{"formula": "Si", "case": "Tc(i), charge 0, spin 1/2, about D2d symmetry, nucleus: Tc with 10 Si at 2.43 to 2.74 Å, part of the defect and with the most spin", "xc": "PBEsol on HSE06 geometries", "remark": "transition-metal guests' couplings missed their lab check; not a gapped ground state in this method; sensitive to the k-mesh; the orbital term is left out, and may be large", "isotropic ⁹⁹Tc hyperfine coupling a [MHz]": -62.2, "axial ⁹⁹Tc hyperfine coupling b (A∥ = a + 2b) [MHz]": -16.2}